Compound & Symmetry & Case & Theory & Remark & Atomic volume [A^3/atom] \\
\hline
monoclinic ordered TiGe0.5Si1.5 & Cm, monoclinic & - & r2SCAN+SOC & - & 14.4 \\
rhombohedral IrMn3Hf2 & R-3m, rhombohedral & under biaxial strain of -2% in the (11-20) plane & HSE06 & not the ground state & 16.4 \\
monoclinic ordered In0.5Al0.25Ga0.25Se & Cm, monoclinic & - & PBEsol & - & 25.7 \\
orthorhombic AgNaTe & Cmme, orthorhombic & - & PET-MAD-S 1.6+D3(BJ) (machine-learned potential) & - & 30.1 \\
HfRh2Cu & Fm-3m & - & HISS+SOC & - & 14.8 \\
rhombohedral TiF & R-3m, rhombohedral & - & r2SCAN+D3(BJ) & - & 12.9 \\
hexagonal TaSiC2 & P63mc, hexagonal & - & LDA & - & 11.9 \\
trigonal Cs6OTe2 & P-3m1, trigonal & - & r2SCAN & - & 43.3 \\